DFT results

r2SCAN-D4/SMD//B3LYP-D4 run on aqueous cleavage of the Ga-O bond of Ga(OH)2(H2O)-OSn(OH)3 (a cluster model of an oxide of In, Ga, Zn or Sn, such as IGZO or ITO) by HF2⁻, with 3 extra explicit water molecules and 1 M etchant, route where the new group first attaches to the metal (remark: this method missed its lab check; includes the metal's uptake of water; the metal may hold too few waters; forms with a further bridge, which can be much lower, were left out) finished: relative Gibbs energy of the pre-reactive complex (25 °C, separated reactants as zero) = -82.5 kJ/mol, Gibbs free energy of the first transition state (Ga-F bond formation and H transfer) relative to the separated reactants at 25 °C = -74.5 kJ/mol, Gibbs free energy of the intermediate (bond intact, new non-water ligand on the metal) relative to the separated reactants at 25 °C = -94.7 kJ/mol, Gibbs free energy change ΔG on going from the separated reactants to the second TS (Ga–O scission) at 25 °C = -77.3 kJ/mol, G_rel of the product complex (25 °C, reference: infinitely separated reactants) = -104.5 kJ/mol
r2SCAN run on InGaZnO4 with an amorphous structure, Zn atom (bonded to 4 O; 2.99 Å from the defect) at interstitial H (charge +1; as a hydroxyl; nearest metals Zn at 2.4 Å, Zn at 2.5 Å, Zn at 2.5 Å, In at 2.7 Å and Ga at 2.9 Å) (remark: such values missed their lab check; a learned potential made the glass) finished: ⁶⁷Zn quadrupolar coupling constant C_Q = 25.1 MHz, quadrupolar asymmetry parameter ηQ = 0.70
r2SCAN+rVV10 run on single Ir adatom at a B-type step on Ir(111) with Mn in every other edge site (remark: this method missed its lab check on metal adatoms; the adatom is metastable, as it's lower once it enters or rearranges the surface; the added element's arrangement is assumed) finished: atomic adsorption energy at the ascending step edge, relative to the free atom (negative if bound) = -6.485 eV
binary-encounter-Bethe (BEB) theory on Hartree-Fock orbitals with an ωB97M-V threshold run on gaseous CuCl(NH2), name: amidochlorocopper (remark: not checked against measurements; its ionization threshold is unsure; Hartree-Fock's electronic state may differ from DFT's) finished: total electron ionization (EI) cross-section maximum = 8.58 Å², electron energy at the ionization cross section maximum = 88 eV
HISS run on regular network Hf-O bond near the interface of a-In3GaZn2O8 with an a-HfO2 overlayer, 1.7 Å into the amorphous HfO2 from interface 2, total charge 0, reaction: Hf-O + H2 → Hf-H + H-O (remark: one path at one site in one model; not checked against measurements) finished: relative energy of the initial state (zero: separated neutral site and H2 gas molecule) = 0.80 eV, ETS relative to neutral site + H2(g) = 2.12 eV, formation energy of the final state from the neutral site and gas-phase H2 = 1.43 eV
B2GP-PLYP-D3(BJ)//ωB97X-D3(BJ) run on gas-phase dissociative electron attachment e⁻ + SnMeBr2 → SnMeBr + Br⁻ (remark: not checked against measurements) finished: reaction threshold energy from thermochemistry at 0 K = -1.26 eV
transition-state theory on rev-vdW-DF2//r2SCAN+rVV10 run on amorphous TiO2 with 4.1 OH per nm², reaction O-H* + Ti(NMe2)4 → O-Ti(NMe2)3* + HNMe2 (Ti(NMe2)4 = tetrakis(dimethylamido)titanium) at a full inhibitor layer of butanethiol (bound by BuSH + OH* → C4H9S* + H2O; 2.7 per nm²), less one molecule per cell,, 1.46 nm² cell, gas at 10 Pa (remark: not checked against measurements; one patch of a glass that a learned potential made; with estimated vibrations) finished: lg(r_net / s⁻¹) per site, competing pathways excluded, T = 150 °C = 4.2, lg(r_net / s⁻¹) per site, competing pathways excluded, T = 250 °C = 4.1, lg(r_net / s⁻¹) per site, competing pathways excluded, T = 350 °C = 3.4
r2SCAN+rVV10//rev-vdW-DF2 run on OH* on Pt(111) (remark: the same calculation in rev-vdW-DF2 missed its lab check) finished: formation energy relative to H2O(g) and H2(g) = 0.51 eV
LAK on r2SCAN geometries run on amorphous In-Ga-Zn-O (In:Ga:Zn = 1:1:2), O atom (bonded to 1 In and 2 Ga at 1.82 to 2.15 Å), quenched structure 6, no defects (remark: such values missed their lab check; a learned potential made the glass) finished: oxygen-17 quadrupolar coupling C_Q = 3.80 MHz
HSE06 run on O-vacancy defect near the interface between SiO2 and Si(001), 0.0 Å into the Si from interface 1, total charge 0, reaction: Si-Si + HF → Si-F + H-Si (remark: one path at one site in one model; an end point may not be fully relaxed; more than one step, with one saddle converged; the path dips below its end; not checked against measurements) finished: reverse reaction barrier = 1.64 eV
ωB97M-V//ωB97X-D3(BJ) run on ReO⁻ + H dissociation channel of isolated Re(O)H⁻ (remark: not checked against measurements) finished: 0 K dissociation energy = 2.99 eV
ωB97M-V/SMD//B3LYP-D4 with 12 explicit outer waters plus a DLPNO-CCSD(T) correction found without them run on aqueous-phase deprotonation step [Sc(OH)3(H2O)3] → [Sc(OH)4(H2O)2]⁻ + H⁺ (remark: the same calculation in ωB97M-V/SMD missed its lab check; the method's mean absolute error on like measurements is 1.9 log units) finished: acid ionization constant (pK_a) at 25 °C = 10.9